Calculated properties

TaMoSe3Te (space group P3m1) by rev-vdW-DF2 → density of electronic states g(E) within roughly 0.2 eV on either side of the Fermi level 0.599 states/eV per atom
Na$_{4}$SrSe$_{2}$F$_{2}$ (space group P4/mmm, No. 123) by r²SCAN+D3(BJ) (remark: doubtful: it includes the strain energy of another functional's geometry) → formation energy -1.98 eV/atom